Computed values

suspended 6-cation-layer-thick TiO2 membrane cut parallel to the (101) plane of anatase (I41/amd), 2×1 supercell, non-passivated, 1 Ta_Ti and 1 N_O in each 39 Å² cell, dopants placed in the second cation layer by r2SCAN+rVV10 (remark: not checked against measurements) => ECN_av(Ta) 5.8, mean tantalum bond length ⟨d⟩ 1.977 angstrom, average Bader charge of Ta 2.90 e, mean number of cations bound to N 3, mean nitrogen bond length ⟨d⟩ 1.920 angstrom, average Bader charge of N -1.40 e
Sb_4 supported on non-terminated Si(100) with a p(2×2) buckled-dimer structure, most stable configuration found, no reaction with the surface by r2SCAN+rVV10 (remark: this method missed its lab check; the intact adatom is only metastable) => cluster binding energy per atom vs. separated adatoms on the surface (positive = bound) 0.56 eV, detachment energy of one atom to an isolated adatom 1.25 eV
Hf_Mo with adjacent adsorbed H in monolayer 2H-MoSe2 without substrate by HSE06 (remark: the same atoms are lower as another defect; such sites, shapes and spins missed their lab check) => distance from Hf to the nearest H atom, charge state q = +1 2.08 angstrom, net atomic charge of Hf from Bader analysis, charge state +1 1.86 e, distance from H to the nearest Se atom, charge state q = +1 1.56 angstrom, net atomic charge of H from Bader analysis, charge state +1 -0.09 e, total spin magnetization for charge state 0 1 μ_B, distance from Hf to the nearest H atom, charge state q = 0 2.06 angstrom
amorphous SiO2 of ordinary density, built by bond switching, reaction Si-O + H2 → Si-H + H-O of one molecule with one Si-O bond, at one 1.6 Å bond picked as typical, with the attacked Si bonded to 4 O, and the leaving O to 2 Si at an angle of 147° to the bond by transition-state theory on r2SCAN+rVV10 (remark: not checked against measurements; the glass is a bond-switching model; may be several orders of magnitude too high; no tunnelling or back reaction) => log10 rate coefficient (s⁻¹, molecule already at the bond, 25 °C) -42.5, log10 of the rate in s⁻¹, normalized per bond, at the equilibrium gas loading for 1 bar and 25 °C -43.7
wurtzite GaN (P63mc), Li on Ga's site next to Mn on Ga's site, charge +1, spin 1/2, about Cs symmetry, nucleus: Li with 3 N at 1.93 to 2.11 Å, part of the defect, 3.01 Å from the atom with the most spin by HSE06 (remark: the ground state is unsure; may not be the lowest state of this charge; may be spin-contaminated) => smallest-magnitude principal value of the ⁷Li hyperfine tensor 3.61 MHz, A(⁷Li) principal value (middle in magnitude) 9.16 MHz, ⁷Li principal hyperfine coupling constant of largest magnitude 13.7 MHz
ZnInGaO4 (R3m), ordered model by HSE06 (partly with r2SCAN force constants) + 3- and 4-phonon and isotope scattering (remark: not checked against measurements; the real, disordered material conducts heat much less well) => ⟨τ_ph⁻¹⟩ (0.5 THz, 300 K) 1.5 ns⁻¹, ⟨τ_ph⁻¹⟩ (1 THz, 300 K) 7.8 ns⁻¹, ⟨τ_ph⁻¹⟩ (1.5 THz, 300 K) 21 ns⁻¹, ⟨τ_ph⁻¹⟩ (2 THz, 300 K) 35 ns⁻¹
amorphous phase of In-Ga-Zn-O with 1:4:1 cation stoichiometry, O atom (bonded to 3 Ga; 2.62 Å from the defect) at an O vacancy (charge +2; the missing O was bonded to 1 In and 2 Ga; nearest metals In at 1.8 Å, Ga at 2.2 Å, Ga at 2.5 Å, In at 3.2 Å and Ga at 3.5 Å) by r²SCAN (remark: not checked against measurements; a learned potential made the glass; includes a lasting rearrangement of the glass; without the cell's charged background, about 0.2 eV higher per unit of positive charge; with the core hole its sign may differ) => initial-state O 1s binding energy relative to the average for oxygen in the defect-free film 0.02 eV, initial-state contribution to the O 1s binding energy shift, referenced to the same atom with no defect present 0.34 eV
β-ZrF4(100) bearing one additional ZrF4 unit, added Zr atom (originally bonded to 6 F) carrying 1 NMe3, 1.54 nm² slab cell by r2SCAN+rVV10 => QTAIM charge of the Zr atom 2.81 e, combined Bader charge of the ligands 0.18 e, Δz of the Zr atom (positive outward) 0.12 angstrom, shortest Zr–surface bond length 2.13 angstrom, residual coordination number of the Zr atom to the surface 4
the reaction SiFCH3* → SiCH3* + F* on Ni/Si-terminated NiSi(010) (axes b < a < c) by r2SCAN+rVV10//rev-vdW-DF2 (remark: not checked against measurements) => energy of reaction with all species adsorbed separately -0.41 eV
alpha-aluminium oxide, Zr–C complex (Zr(Al)–C(Al)), charge +1, spin 1/2, about C3 symmetry, nucleus: Al with 6 O at 1.84 to 1.96 Å, 2.96 Å from the atom with the most spin, mean of 3 alike by DD-PBE0 on HSE06 geometries (remark: this charge is never the stable one; the isotropic part lacks core polarization) => ²⁷Al isotropic hyperfine coupling constant 5.16 MHz, ²⁷Al anisotropic hyperfine constant b (A∥ = a + 2b) 0.93 MHz
pristine Co(0001), ordered monolayer of the phosphonic acid C10H6F17O3P (R-PO(OH)2 → RPO3H* + ½ H2, R = 1H,1H,2H,2H-perfluorodecyl), 3.17 × 10¹⁴ molecules/cm², 1 per cell by optB88-vdW on rev-vdW-DF2 geometries (remark: not checked against measurements; noisy by about 0.05 eV) => bare-substrate work function 5.24 eV
a single Ti adatom at an A step (with a square microfacet) of Ag(111) by transition-state theory on RPBE with r2SCAN+rVV10's prefactor (remark: the same calculation in r2SCAN+rVV10 missed its lab check on barriers; the adatom is metastable, as it's lower once it enters or rearranges the surface) => hopping rate per path for step descent at 25 °C 700 s⁻¹, hopping rate per path for step descent at 100 °C 56000 s⁻¹, hopping rate per path for step descent at 250 °C 8.2e+06 s⁻¹, hopping rate per path for step descent at 400 °C 1.3e+08 s⁻¹